compound & symmetry & system & method & remark & hole effective mass m$_h$* harmonically averaged over directions [m_0] \\
\hline
Mo3WO12 & Cm & +3% biaxial strain in the (001) plane, other dimensions held & r2SCAN+rVV10 & doubtful & 1.894 \\
monoclinic ZnNaKO$_2$ & #12 & - & r²SCAN & doubtful & 1.161 \\
tetragonal Al$_2$ZnO$_4$ & #111 & - & GGA-PBEsol & doubtful & 4.088 \\
monoclinic ScOF & P21/c & +2% biaxial strain in the (001) plane, other dimensions held & GGA-PBEsol & doubtful & 1.593 \\